Q: What does PBEsol give for LaSeO3H (P21/m)?
A: The lowest optical phonon frequency at Γ (imaginary shown as negative) is 35.59 cm⁻¹, the average high-frequency dielectric constant is 3.499 and the directionally averaged long-wavelength refractive index is 1.871.